Simulation summary

Compound; Space group; System; Theory; Result
Mo2CrTaN4; P-3m1; -; PBEsol; cell volume per atom 10 A^3/atom
niobium digermanide (NbGe2); I4/mmm; -1.5% biaxial strain in the (001) plane; r2SCAN; "mean density of states in a window of roughly ±0.2 eV centred on EF 0.279 states/eV per atom; average Fermi velocity 7.469 10⁵ m/s; strain energy per atom 8.048 meV per atom; average in-plane normal stress (+ tensile, − compressive) -5.356 GPa"
AgPtB; P-3m1; -1% uniaxial strain along [11-20]; PET-OMAD-S (machine-learned potential); cell volume per atom 13 A^3/atom
hexagonal perovskite barium nickelate; -; +2% biaxial strain in the (11-20) plane, other dimensions held; TPSSh; calculated minimum direct energy gap 2.654 eV